DFT results

We ran RPBE//rev-vdW-DF2 on the CH adlayer on Mo/Si-terminated t-MoSi2(110) (1.25 nm² cell) (remark: not checked against measurements; the surface itself rearranges; may be far too high, as forms that rebuild the surface were set aside) and found that its mean formation energy per adsorbate (9.6 per nm², against CH4(g) and H2(g)) is 2.05 eV.